Q: What does RPBE give for the (010) surface of CoFe (Cmmm) (8.1 Å film)?
A: The work function is 4.5 eV.

Q: What does DFT (PBEsol) give for the (100) facet of RuB2-type OsB2 (8.6 Å film)?
A: The average nearest-neighbor distance ⟨d_NN⟩ is 1.890 Å, the film thickness (nucleus to nucleus) is 7.042 Å and the minimum distance between any two atoms is 1.710 Å.

Q: What does DFT (PBEsol) give for the (11-20) facet of Ti2CN (R-3m, no. 166) (9.0 Å film)?
A: The surface energy γ is 3.5 J m⁻².

Task: estimate the DFT (PBEsol) result for KCl.
Answer: a-axis lattice constant 6.223 Å
Measurements on KCl (Fm-3m) find a = 6.293 Å (fcc, 298 K).

Task: estimate the PBEsol+SOC result for In4Sb3N (P-43m, no. 215).
Answer: D(E) averaged from about 0.4 eV below to about 0.4 eV above E_F 0.376 states/eV per atom

Q: What does DFT (r2SCAN) give for a (110) slab of CuZnO2 (about 8 Å thick ({110} on the underlying tetragonal axes), with Mg for the outermost Cu)?
A: The ionization potential is 4.9 eV.

Q: What does vdW-DF-C09 give for the (010) facet of ZrRuP (Pnma, no. 62) (5.8 Å film)?
A: The D(E) averaged from about 0.2 eV below to about 0.2 eV above E_F is 0.663 states/eV per atom.

Q: What does LAK give for the Au_{Li} defect (next to 1 Cd, 10 Li and 3 Zn) in Li6CdZn (R-3m, no. 166) (1 in 24)?
A: The D(E) averaged from about 0.4 eV below to about 0.4 eV above E_F is 0.369 states/eV per atom.

Q: What does DFT (PBEsol) give for the (010) facet of TiO2 (Pnma, no. 62) (7.5 Å film)?
A: The ionization potential is 7.7 eV.
Experiment gives TiO2 (phase not stated) an ionisation energy of 7.3 eV.

Task: estimate the DFT (PBEsol) result for the neutral C_{Ge} defect in GeC7 (P-43m, no. 215) (64-atom cell, Ge-rich) (remark: doubtful: it includes the strain energy of another functional's geometry).
Answer: E_f -4.8 eV

Q: What does DFT (PBE) give for the (001) facet of NiAl4 (I4/m, no. 87) (7.7 Å film)?
A: The work function is 4.1 eV.

Q: What does MACE-MPA-0+D3(BJ) (machine-learned potential) give for a sheet of GaS (P-6m2) (4 layers)?
A: The cleavage energy is 0.3 J m⁻².

Task: estimate the DFT (PBEsol) result for YInH6O6 (P-6).
Answer: CBM effective mass 0.37 m_0

Task: estimate the DFT (PBE) result for the (0001) facet of phenacite-type Ge3N4 (7.7 Å film) (remark: doubtful: it includes the strain energy of another functional's geometry).
Answer: surface energy γ 1.9 J m⁻²

Q: What does rev-vdW-DF2 give for a two-dimensional crystal of scacchite (MnCl2) (2 layers) (remark: not the ground state)?
A: The largest on-site spin moment is 4.436 μB.

Task: estimate the PW91 result for the (11-20) facet of hexagonal-diamond Ge (P63/mmc, no. 194) (6.0 Å film, hydrogen-capped).
Answer: ionization potential 5.0 eV

Q: What does DFT (PBEsol) give for a (010) slab of NiSi (about 10 Å thick, with Pd for the outermost Ni)?
A: The work function is 4.9 eV.

Q: What does DFT (r2SCAN) give for Pt2GeSi (Pmc21, no. 26)?
A: The D(E) averaged from about 0.2 eV below to about 0.2 eV above E_F is 0.230 states/eV per atom.

Task: estimate the DFT (r2SCAN) result for the Cd_{Ga} defect (next to 1 Ga and 3 Te) in a sheet of Ga2TeSe (12.5% Cd) (remark: doubtful).
Answer: work function 5.7 eV

Task: estimate the SevenNet-0+D3(BJ) (machine-learned potential) result for Y3ScIn4Al4N12 (P3m1, no. 156).
Answer: E_form -0.9 eV per atom

Task: estimate the rev-vdW-DF2 result for the (11-20) facet of RuIr (R-3m, no. 166) (4.0 Å film).
Answer: work function 4.9 eV

Task: estimate the PBE+D3(BJ) result for a two-dimensional crystal of TiSnS2Se2 (Pm, no. 6) (1 layer).
Answer: total DOS at the Fermi energy 0.200 states/eV per atom

Q: What does DFT-LDA give for the Ge_{In} defect in InAlN2 (I-42d, no. 122) (under +1.2% of biaxial strain in the (001) plane (on the ordered crystal's own axes), 1 in 8) (remark: doubtful: it includes the strain energy of another functional's geometry)?
A: The substitutional energy is 0.9 eV.

Q: What does PBE+D3(BJ) give for the (001) facet of ZnSb2O6 (P42/mnm, no. 136) (9.3 Å film)?
A: The electron affinity χ is 6.3 eV.

Q: What does DFT (PBEsol) give for the (100) facet of NiCuAl2 (Imm2, no. 44) (5.5 Å film)?
A: The work function is 4.0 eV.

Task: estimate the HSEsol result for the neutral V_{Sc} defect in SrSc2ZrO6 (Pmc21, no. 26) (40-atom cell).
Answer: calculated largest E_g near the Fermi energy 3.106 eV, calculated HOMO-LUMO gap 1.270 eV, total magnetic moment per cell 3 μB and largest on-site spin moment 0.723 μB

Task: estimate the DFT (PBEsol) result for BAlN2 (Pmn21, no. 31).
Answer: E_form -1.2 eV per atom

Q: What does DFT (PBEsol) give for the (100) facet of NiCuAl (I4mm, no. 107) (7.3 Å film)?
A: The work function is 4.5 eV.

Task: estimate the PBE+D3(BJ) result for As4P3I3 (Cm, no. 8).
Answer: E_form 0.1 eV per atom

Q: What does DFT-LDA give for the (010) surface of TlBS3 (P21/c) (17.6 Å film)?
A: The ionization potential is 4.9 eV.

Task: estimate the DFT (PBEsol) result for the (11-20) surface of Ni2SbTe2 (P63/mmc) (3.9 Å film) (remark: doubtful: it includes the strain energy of another functional's geometry).
Answer: surface energy γ 0.8 J m⁻²

Task: estimate the DFT (PBEsol) result for Ag6InSn (P4/mmm, no. 123).
Answer: D(E) averaged from about 0.4 eV below to about 0.4 eV above E_F 0.299 states/eV per atom